{"compound": "Cs2LiTbCl6", "space_group": "Fm-3m", "system": "ion: Cl, by: vacancy, directions: 1", "method": "a search for hops corrected in HSE06 (with a learned potential, which alone relaxed some or all structures)", "migration barrier for Cl by vacancies along the easiest path, by HSE06 [eV]": 0.72}